Simulation summary

## Ag₂ReICl₅ (space group Imma)
r2SCAN+rVV10 results
density: 4.81 g/cm³
energy above competing phases: 73 meV/atom
cohesive energy: 3.14 eV/atom

## Au3Cr2F12 (space group P-31m)
r2SCAN+U results
computed band gap: 0.95 eV

## Ag₂HgI₄ (space group I4̄)
r²SCAN results
density: 5.74 g/cm³
energy above competing phases: -4 meV/atom
cohesive energy: 1.94 eV/atom
expt.: density = 6.02 g/cm³

## FeSbO₄ (space group P4̄2₁m)
a test of r2SCAN+U's magnetic order (no splitting calculated) results
mean altermagnetic splitting in HSE06: 0.000 eV